Calculated properties

Ta3Nb5Au2 (Amm2) was studied in r2SCAN+SOC (remark: doubtful: it includes the strain energy of another functional's geometry), where its energy of mixing from Ta4Au and Nb4Au in the Fmmm structure equals -4.011 meV/atom.

Within r2SCAN+SOC, Ta5Nb3Au2 (Amm2) (remark: doubtful: it includes the strain energy of another functional's geometry) is found to have an energy of mixing from Ta4Au and Nb4Au in the Fmmm structure of -4.703 meV/atom.